DFT results

At the DFT (r2SCAN) level, Cu₂K₄AsSb in Amm2 (-3% uniaxial strain parallel to [100]) shows a mean atomic volume of 30 Å3/atom. According to PET-OMat-S (machine-learned potential), Ru₅Nb₂Ta₂ in Immm has a mean atomic volume of 16 Å3/atom. As measured, PbS (cubic, Fm-3m) has a density of 7.5 g/cm³. According to hybrid DFT (HSE06), PbS in Amm2 has an a of 4.115 Å, a lattice parameter c of 8.585 Å, a crystallographic density D_x of 6.122 g/cc, an average distance from each atom to its closest neighbor of 2.731 Å, a distance from lead to the closest atom in its first coordination shell of 2.727 Å and a longest center-to-vertex distance in the Pb coordination polyhedron of 3.239 Å. At the r²SCAN+D3(BJ) level, InSb₂Se₄ in C2/m (ordered, space group C2/m, 40% unlike pairs) shows a density of states within about 0.4 eV of the Fermi energy of 0.370 states/eV per atom.